single S atom adsorbed on the pristine β-Si3N4(0001) surface
functional: r2SCAN+rVV10
remark: not checked against measurements; the surface is metastable, as it has a lower form; one such structure, met by chance
adsorption energy vs. the gas-phase atom in the incorporated or restructured geometry: -4.296 eV

isolated N adatom on a 1T-PtS2 monolayer
functional: r2SCAN+rVV10
remark: not checked against measurements; one such structure, met by chance
adsorption energy vs. the gas-phase atom in the incorporated or restructured geometry: -2.270 eV

individual Hf atom on the (111) surface of Au
functional: r2SCAN+rVV10
remark: this method missed its lab check on metal adatoms; one such structure, met by chance
adsorption energy vs. the gas-phase atom in the incorporated or restructured geometry: -6.896 eV

single Cu adatom on Al(111) with In in a quarter of its top layer
functional: r2SCAN+rVV10
remark: this method missed its lab check on metal adatoms; the added element's arrangement is assumed; one such structure, met by chance
adsorption energy vs. the gas-phase atom in the incorporated or restructured geometry: -4.076 eV

individual Co atom on the (0001) surface of Zn
functional: r2SCAN+rVV10
remark: this method missed its lab check on metal adatoms; functionals disagree on its spin; one such structure, met by chance
adsorption energy vs. the gas-phase atom in the incorporated or restructured geometry: -2.938 eV

a single Ru adatom on bare InP(110)
functional: r2SCAN+rVV10
remark: this method missed its lab check on metal adatoms; one such structure, met by chance
adsorption energy vs. the gas-phase atom in the incorporated or restructured geometry: -4.896 eV

a single Co adatom on Pt(111) with a quarter monolayer of I
functional: GGA-PBEsol
remark: the same calculation in r2SCAN+rVV10 missed its lab check on metal adatoms; the added element's arrangement is assumed; one such structure, met by chance
adsorption energy vs. the gas-phase atom in the incorporated or restructured geometry: -5.076 eV

single copper adatom at the B-type step edge, with its triangular microfacet, on magnesium (0001)
functional: r2SCAN+rVV10
remark: this method missed its lab check on metal adatoms; one such structure, met by chance
adsorption energy vs. the gas-phase atom in the incorporated or restructured geometry: -3.698 eV

isolated Cr atom on 2×1-reconstructed Si(100) with each dimer atom capped by one Cl
functional: r2SCAN+rVV10
remark: this method missed its lab check on metal adatoms; one such structure, met by chance
adsorption energy vs. the gas-phase atom in the incorporated or restructured geometry: -2.265 eV